hydroxylated α-cristobalite SiO2(101) (single silanols, 4.9 OH/nm²), reaction O-H* + Si2Cl6 → O-SiCl3* + SiHCl3 (first ligand exchange; SiCl3 = trichlorosilyl), 1.63 nm² cell / RPBE//r2SCAN+rVV10 (remark: not checked against measurements) / energy change on reactant adsorption (adsorbed minus separated): 0.50 eV / E(separated products) − E(separated reactants): -0.92 eV / reaction energy from separated reactants to separated products at the most favorable site found: -0.93 eV / reaction energy ΔE from non-interacting reactants to adsorbed products, desorption not included: -0.66 eV / energy cost of releasing the product molecule from the surface into the gas phase: -0.26 eV
Si(100)-(2×1), with one Cl on each dimer atom, etch step (*Si)2(*SiCl)SiCl + HCl(g) → (*Si)2SiCl2 + *SiHCl (HCl breaking the Si-Si dimer bond; biaxially strained by -2%), 1.14 nm² cell / r2SCAN+rVV10 (remark: not checked against measurements) / energy change on adsorption of the intact reactant (negative if bound): -0.16 eV / ΔE (separated reactants → product): 0.16 eV